DFT results

Cd-doped tetragonal (P42/nmc) Hf₀.₅Zr₀.₅O₂ with Cd on 6.25% of cation sites and compensating vacancies on 3.12% of O sites, stress-free, one quasi-random Hf15Zr15Cd2O62 cell by r2SCAN+rVV10 (remark: this method missed its lab check; the tetragonal cell is distorted, and is tetragonal only on average) => E − E_Pca2_1 -6.6 meV per formula unit
Si-doped monoclinic ZrO₂ (space group P21/c), 6.25% of cation sites, with the dopants filling adjacent cation planes one after another normal to the b axis of the polar phase, stress-free, Zr30Si2O64 cell by HSE06 on r2SCAN+rVV10 geometries (remark: not checked against measurements; the monoclinic phase is strongly distorted) => E − E_Pca2_1 -66.3 meV per formula unit
Te-substituted Hf₀.₅Zr₀.₅O₂ with the tetragonal P42/nmc structure and an Te cation fraction of 6.25%, stress-free, one quasi-random Hf15Zr15Te2O64 cell by r2SCAN+rVV10 (remark: this method missed its lab check) => E − E_Pca2_1 69.3 meV per formula unit
HfO₂ + 12.5 at.% Ce (cation basis), orthorhombic Pbca, antipolar, stress-free, one quasi-random Hf28Ce4O64 cell by DFT (PBEsol) (remark: not checked against measurements) => E − E_Pca2_1 -6.3 meV per formula unit